Calculated properties

[G0W0@ωB97X-D3(BJ)//ωB97X-D3(BJ)] gaseous Co(CO)(NO)(PH3), name: carbonyl(nitrosyl)(phosphine)cobalt (remark: not checked against measurements; spin-contaminated): binding energy of occupied level 25 counted down from the HOMO, degenerate levels counted once = 22.0 eV, binding energy of occupied level 26 counted down from the HOMO, degenerate levels counted once = 22.0 eV, binding energy of occupied level 27 counted down from the HOMO, degenerate levels counted once = 33.9 eV, binding energy of occupied level 28 counted down from the HOMO, degenerate levels counted once = 34.8 eV
[rev-vdW-DF2] BHOC(CH3)(CHC(CH3)(O))(a) → BOC(CH3)(CHC(CH3)(O))(a) + H(a) on molybdenum(111) (remark: this method missed its lab check): forward barrier Ea,fwd, referenced to the adsorbed reactant = 0.22 eV
[RPBE] Ni-site Ru at the (011) twin boundary in NiSi (MnP structure type), area per solute atom of 0.66 nm² (remark: not checked against measurements): Rice-Wang ΔW_sep per solute, most favorable free-surface site on either side of the fracture (< 0 embrittling) = 0.19 eV
[HSE06 hybrid DFT] beta-Ga2O3 [C2/m], C on O's site, charge -1, spin 1/2, on the O site with 3 Ga at a mean 1.87 Å, about Cs symmetry, nucleus: O with 3 Ga at 1.84 to 1.95 Å, 2.77 Å from the atom with the most spin: p-projected spin magnetization within the atom's PAW sphere = 0.031 electrons
[r2SCAN+rVV10] noncentrosymmetric orthorhombic Pca2₁ polymorph of ZrO2, (101) film, ε_biax = +2%, homogeneous ferroelectric switching with a tetragonal intermediate structure (remark: not checked against measurements): polarization switching barrier = 26.4 meV per formula unit, spontaneous polarisation along c, taken as half the switched charge = 47.4 μC/cm², out-of-plane Ps = 33.5 μC/cm²
[LAK on r2SCAN geometries] amorphous In-Ga-Zn oxide (In:Ga:Zn = 3:1:1), O atom (bonded to 3 In and 1 Ga; to 2 In and 1 Ga without the defect; 2.31 Å from the defect) at an O vacancy (charge +2; the missing O was bonded to 2 In and 1 Ga; nearest metals Ga at 1.8 Å, In at 2.0 Å, In at 2.5 Å, In at 3.4 Å and Zn at 3.5 Å) (remark: such values missed their lab check; a learned potential made the glass; includes a lasting rearrangement of the glass): ¹⁷O quadrupolar coupling constant C_Q = 1.89 MHz
[r2SCAN+rVV10] Hf0.75Zr0.25O2:Y (12.5 cat%) in the monoclinic P21/c phase with compensating V_O on 3.12% of sites, fully relaxed, single Hf21Zr7Y4O62 SQS (remark: not checked against measurements): mean high-frequency relative permittivity = 4.51
[vdW-DF2] adsorbed OH on clean TaC(100), adsorbed as the whole molecule, 0.78 per square nanometre (remark: the same calculation in r2SCAN+rVV10 missed its lab check): adsorption energy E_ads (negative = exothermic) = -4.00 eV
[ωB97M-V//ωB97X-D3(BJ)] the gas-phase dissociation NbCl4(OtBu)⁻ → NbCl3(OtBu)⁻ + Cl (remark: not checked against measurements): dissociation energy at 0 K = 4.08 eV
[ωB97M-V/SMD//B3LYP-D4 with 12 explicit outer waters and a learned potential's vibrations] the aqueous conversion of [Fe(C2H3O2)3(H2O)3] (octahedral, sextet, ligand bound by 3 carboxyl O) to [Fe(C2H3O2)3(H2O)] (pentagonal bipyramidal, sextet, ligand bound by 6 carboxyl O), balanced by liquid water; ligand, in any protonation state: acetate (remark: not checked against measurements; unsure by about 10 kJ/mol): ΔG°(25 °C) = 17.0 kJ/mol
[r2SCAN meta-GGA] quartz-type GeO2, substitutional Al impurity at the Ge site, net spin moment: 2 μB for charge +1, 1 μB for charge 0, metastable defect configuration for charge 0 (remark: one charge would lose its carrier to a band; from an extrapolated curve; such barriers missed their lab check, and real ones can be far lower): Eb,p (classical, CC diagram, q = 0 before capture) = 0.15 eV, hole capture barrier from Marcus theory (initial charge state 0) = 0.16 eV
[LC-ωPBE-D3(BJ)/SMD//B3LYP-D4] the aqueous cleavage of the Zn-O bond of Zn(OH)(H2O)2-OIn(OH)2(H2O) (a cluster model of an oxide of In, Ga, Zn or Sn, such as IGZO or ITO) by oxalic acid, 3 further explicit waters, etchant at 1 mol/L, a path on which the metal first binds the new group (remark: this method missed its lab check; includes the metal's uptake of water; the metal may hold too few waters; forms with a further bridge, which can be much lower, were left out): relative Gibbs energy of the post-reaction complex (25 °C, separated reactants as zero) = -84.4 kJ/mol
[rev-vdW-DF2] elementary step Al(CH3)Br* → Al(CH3)* + Br* on D0₂₃-type ZrAl3(110) with Al termination (remark: this method missed its lab check): forward barrier Ea,fwd, referenced to the adsorbed reactant = 0.06 eV
[r2SCAN meta-GGA] Ge, pair made of interstitial Li and a B substitutional, at the measured lattice, charge 0, atom: Ge with 1 B at 2.19 Å, 3 Ge at 2.47 to 2.54 Å and 1 Li at 2.64 Å, 2.2 Å from the defect: ground-state Bader charge of Ge = 0.03 e, Ge Bader charge variation ΔQ with respect to the perfect lattice = 0.03 e
[LAK on r2SCAN geometries] In-Ga-Zn oxide (amorphous, 1:3:2 metal atomic ratio), Ga atom (bonded to 4 O; 2.43 Å from the defect) at interstitial H (charge -1; as H on metal; nearest metals In at 1.8 Å, In at 2.3 Å, Ga at 2.4 Å, Ga at 2.7 Å and Ga at 3.1 Å) (remark: such values missed their lab check; a learned potential made the glass; usually not the lowest form at this charge; includes a lasting rearrangement of the glass): ⁷¹Ga quadrupolar coupling constant C_Q = 11.6 MHz
[HSE06 on r2SCAN geometries] amorphous oxide of Ga and Zn in the atomic ratio 2:1, O atom (bonded to 1 Ga and 2 Zn; 2.91 Å from the defect) at an O vacancy (charge 0; the missing O was bonded to 2 Ga and 1 Zn; nearest metals Ga at 1.6 Å, Zn at 1.8 Å, Ga at 2.3 Å, Ga at 2.5 Å and Zn at 3.4 Å) (remark: such values missed their lab check; a learned potential made the glass; the sign means little, as η is near 1): ¹⁷O quadrupolar coupling constant C_Q = 4.55 MHz
[RPBE] O diffusion along the coincidence interface between Ir (111) and the Al-terminated (0001) face of α-Al2O3, commensurate 3:1 interface supercell, rotated 30°, Al2O3 strained -1.1%/-1.1% (remark: the same calculation in r2SCAN missed its lab check; an idealized interface; the cell's two interfaces act on each other across the thin layer): segregation energy from the Ir lattice interior, most stable bulk site as reference (negative = stable segregation) = -1.68 eV
[ωB97X-D3(BJ)] the gas-phase ligand exchange TiHCpCl2 + SiH4 → TiH2CpCl + SiH3Cl: ΔS‡(298 K, 1 bar) relative to separated reactants on the singlet surface = -152.7 J/(mol K), ZPE contribution to ΔH‡ relative to the separated reactants on the singlet surface = 8.3 kJ/mol
[optB88-vdW//rev-vdW-DF2] surface step Rh(CH3C(O)CHC(CH2)O)(C2H4)2* → Rh(C2H4)2* + CH3C(O)CHC(CH2)O* on the Rh(100) surface (remark: this method puts whole depositions too far uphill): ΔE_rxn (species adsorbed separately) = -0.59 eV
[optB88-vdW//rev-vdW-DF2] the reaction Co(tmeda)Cl2* → Co(tmeda)Cl* + Cl* on Co(0001), tmeda: tetramethylethylenediamine (remark: the same calculation in rev-vdW-DF2 missed its lab check; the path may not begin at the reactant's pose; it probably has a faster way to split; no saddle was found on the path; further bonds break past the saddle): energy of the highest point on the proposed path relative to the gas-phase reactant = -3.01 eV
[LAK on r2SCAN geometries] Mn-doped InP (F-43m, 6.1×10²⁰ cm⁻³, 3.12% of In sites substituted), periodic array of neutral dopants, undoped r2SCAN+rVV10 lattice, site symmetry -43m, no SOC (remark: not checked against measurements): Mn contribution to the conduction band minimum = 0.4 %, minority-minus-majority spin splitting of the conduction band minimum (CBM) = 0.005 eV
[PBEsol on HSE06 geometries] wurtzite GaN [P63mc], Cd on Ga's site next to Mg on Ga's site, charge 0, spin 1, about Cs symmetry, nucleus: Cd with 4 N at 2.12 to 2.21 Å, part of the defect, 2.21 Å from the atom with the most spin (remark: the isotropic part lacks core polarization): isotropic hyperfine parameter a(¹¹¹Cd) = 149 MHz, ¹¹¹Cd dipolar hyperfine constant A_dip (A∥ = A_iso + 2A_dip) = 12.4 MHz
[r2SCAN meta-GGA] ZnSe (F-43m) with 6.25% of the Se atoms replaced by N (1.4×10²¹ cm⁻³), periodically doped with neutral impurities, r2SCAN cell parameters from before doping, excluding SOC (remark: the same calculation in HSE06 missed its lab check): blue shift of the absorption edge = 0.160 eV, hole optical effective mass = 0.772 m₀, intraband plasma frequency = 1.57 eV
[RPBE on r2SCAN geometries] Nb4N3 [I4/mmm], Ag migration by the vacancy mechanism, on Nb's site, paired with a vacancy of Nb (remark: not checked against measurements): solute–vacancy binding enthalpy at 0 K (positive when the pair is bound) = 0.40 eV
[RPBE//r2SCAN+rVV10] clean amorphous Al2O3 surface, reaction AlCl3(PMe3)2* + 3 H* (on O) → Al vacancy holding 3 H + AlCl3(PMe3)2(g) at a top Al atom (originally bonded to 3 O), 1.11 nm² supercell (remark: not checked against measurements; a state may be metastable; crowded by its periodic images; one patch of a glass that a learned potential made): desorption energy of the etching product = -0.26 eV
[ωB97M-V//ωB97X-D3(BJ)] reactant-side complex (gas-phase ligand exchange, HfH2(CH3O)2 + BH3 → HfH3(CH3O) + BH2OCH3), spin multiplicity 1 (remark: not checked against measurements): relative enthalpy at 298 K (vs. separated reactants) = -216.5 kJ/mol
[DD-r2SCAN] α-quartz SiO2, pair made of a substitutional Ga impurity at the Si site and a substitutional Al impurity at the Si site, lowest-energy configuration for each charge state (remark: the pair may not be bound; not checked against measurements): trace of the relaxation volume tensor for q = -2, EF at the VBM = 16.1 Å³, ΔV_rel (q = -2, EF = EC) = -25.3 Å³, change in formation energy per unit tensile biaxial strain in the (001) plane for charge state -2 with the Fermi level at the valence band maximum = -82 meV/%, rate of change of the formation energy with uniaxial-stress tensile strain along [100], q = -2, Fermi energy at the valence band edge, lowest value over orientations = -49 meV/%, max ∂E_form/∂ε for [100] uniaxial stress, tension positive, maximum taken over orientations, charge state q = -2, εF = VBM = -24 meV/%
[DD-PBE0 on HSE06 geometries] 4H-SiC [P63mc], vanadium (V, which isn't a vacancy) on Si's site next to interstitial C, 4H polytype, charge +1, spin 1, on the quasi-cubic site of Si, about C3v symmetry, nucleus: C with 4 Si at 1.85 to 1.89 Å, 3.89 Å from the atom with the most spin, mean of 6 alike (remark: the ground state is unsure): isotropic HFCC for ¹³C = 3.67 MHz, anisotropic ¹³C HFC A_aniso (A∥ = A_iso + 2A_aniso) = 0.79 MHz, Voronoi spin population of the atom = 0.012 electrons
[r2SCAN+rVV10] capacitor at V = 0 (film: wurtzite Zn0.67Mg0.33O (0001), both electrodes: TiC (111) with Ti termination), 8 cation planes, zigzag-chain ordering, coherently strained B1 TiC, single domain, planes numbered from the P-tail interface (remark: not checked against measurements; the electrode is strained by up to 6.1%; an interface reacted): mean net Bader charge on the cations of cation layer 1 = 1.38 e, mean net Bader charge on the cations of cation layer 2 = 1.39 e, mean net Bader charge on the cations of cation layer 3 = 1.40 e, mean net Bader charge on the cations of cation layer 4 = 1.40 e, mean net Bader charge on the cations of cation layer 5 = 1.41 e, mean net Bader charge on the cations of cation layer 6 = 1.40 e
[transition-state theory with Eckart tunneling on PW6B95-D3(BJ)//ωB97X-D3(BJ)] the gas-phase abstraction Cu(P(CH3)3)(acac) + O → Cu(P(CH2)(CH3)2)(acac) + OH, acac: acetylacetonate (remark: not checked against measurements; in ωB97M-V at 300 °C it's limited by collisions, so only an upper bound; overstated, as the saddle lies below the reactants; the pair may be trapped as a complex): log₁₀ of the rate coefficient in cm³ molecule⁻¹ s⁻¹ at 100 °C in the high-pressure limit = -9.2, log₁₀ of the rate coefficient in cm³ molecule⁻¹ s⁻¹ at 200 °C in the high-pressure limit = -9.2, log₁₀ of the rate coefficient in cm³ molecule⁻¹ s⁻¹ at 300 °C in the high-pressure limit = -9.2, log₁₀ of the rate coefficient in cm³ molecule⁻¹ s⁻¹ at 400 °C in the high-pressure limit = -9.1
[r2SCAN-D4/SMD//B3LYP-D4] the aqueous cleavage of the Si-N bond of SiF2-NH in the ring SiF2NH(SiH2NH)3 (a cluster model of silicon nitride) by acid hydrolysis with H3O⁺, 3 further explicit waters, etchant at 1 mol/L, associative path (remark: this method missed its lab check; the change with temperature is unreliable; ωB97M-V's Si-N barriers are far below those from measured etch rates): log10 of the Eyring rate constant per bond (s⁻¹) at 80 °C and 1 M etchant = 3.6, log10 of the Eyring rate constant per bond (s⁻¹) at 160 °C and 1 M etchant = 3.7
[r2SCAN with HSE06 band edges] c-BN, interstitial Zn (remark: a lower state may be missing; the guest may have taken a host atom's site; not converged with the cell's size; the host's gap may be too narrow): transition level (+2/0) above Ev = 2.71 eV, transition level (+2/0) below Ec = 3.08 eV, transition level (0/-2) above Ev = 5.16 eV, transition level (0/-2) below Ec = 0.63 eV